Simulation summary

Mn_2/β-Si3N4(10-10), NH2 density 4.5 nm⁻², NH density 4.5 nm⁻², most stable horizontal arrangement / r2SCAN+rVV10 / shortest Mn-Mn distance within the cluster 2.71 Å / shortest distance to a surface N atom 2.17 Å / net Bader charge on the cluster 0.10 e / net Hirshfeld spin moment on the cluster 0.3 μB / adhesion energy against the free cluster frozen in this shape (positive if bound) 1.43 eV